crystal	system	functional	remark	result
clean (111) surface of copper	tetrakis(dimethylamido)hafnium adsorbed on a full inhibitor layer of butanoic acid (bound by nPrCOOH → C4H7O2* + ½ H2; 6.1 per nm²), less one molecule per cell,, 1.48 nm² cell, gas at 10 Pa	transition-state theory on r2SCAN+rVV10	not checked against measurements; with estimated vibrations	log10(equilibrium coverage) of the molecularly adsorbed species at 250 °C, as a fraction of sites and with reactions neglected -10.1
clean TiN(100)	H2 adsorbed on a full inhibitor layer of diethyl sulfide (bound by Et2S → C2H5S* + C2H5*; 2.2 per nm²), 1.78 nm² cell, gas at 10 Pa	transition-state theory on r2SCAN+rVV10	this method missed its lab check on layers' densities and losses	log10(equilibrium coverage) of the molecularly adsorbed species at 250 °C, as a fraction of sites and with reactions neglected -9.3
amorphous SiO$_{2}$ film surface with an areal OH density of 4.1/nm²	bis(ethylcyclopentadienyl)ruthenium adsorbed on a full inhibitor layer of (dimethylamino)dimethyl(octyl)silane (bound by SiMe2(nOct)(NMe2) + H* → SiC10H23* + C2H7N; 2.8 per nm²), 1.45 nm² cell, gas at 10 Pa	transition-state theory on ωB97M-V//r2SCAN+rVV10	not checked against measurements; one patch of a glass that a learned potential made; the slab has a lower form; with estimated vibrations	log10(equilibrium coverage) of the molecularly adsorbed species at 250 °C, as a fraction of sites and with reactions neglected -3.0
hydroxylated ($\bar{1}$11) surface of monoclinic HfO$_{2}$ with terminal and bridging OH coverages of 2.3 and 2.3 nm⁻², respectively	bis(ethylcyclopentadienyl)ruthenium adsorbed, 1.31 nm² cell, gas at 10 Pa	transition-state theory on r2SCAN+rVV10	not checked against measurements	log10(equilibrium coverage) of the molecularly adsorbed species at 250 °C, as a fraction of sites and with reactions neglected -3.6
W(110)-(2×1)-O (0.5 ML, threefold hollow sites)	MoO2Cl2 adsorbed on a full inhibitor layer of aniline (bound by aniline → C6H6N* + ½ H2; 3.5 per nm²), 1.70 nm² cell, gas at 10 Pa	transition-state theory on r2SCAN+rVV10	not checked against measurements; with estimated vibrations	log10(equilibrium coverage) of the molecularly adsorbed species at 400 °C, as a fraction of sites and with reactions neglected -10.2
0.25 ML O(hcp)/Ru(0001) in the (2×2) phase	(cyclopentadienyl)tris(dimethylamido)hafnium adsorbed, 1.01 nm² cell, gas at 10 Pa	transition-state theory on r2SCAN+rVV10	not checked against measurements; crowded by its periodic images; the adsorbed molecule has a nearly broken bond	log10(equilibrium coverage) of the molecularly adsorbed species at 250 °C, as a fraction of sites and with reactions neglected 0.0